Calculated properties

learned potential, on a structure that it relaxed and DFT didn't run on magnesium iron iridium boride Mg2FeIr5B2 (P4/mbm), (110) surface finished: MLIP adsorption energy of S (MLIP-relaxed structure, no DFT relaxation) = -2.85 eV
learned potential, on a structure that it relaxed and DFT didn't run on VNi4Ge (C2/m), (13-1) surface, slab: large finished: MLIP adsorption energy of S (MLIP-relaxed structure, no DFT relaxation) = -2.22 eV
learned potential, on a structure that it relaxed and DFT didn't run on Mn4Fe8Ge3Si (C2/m), (010) surface, slab: large finished: MLIP adsorption energy of S (MLIP-relaxed structure, no DFT relaxation) = -2.91 eV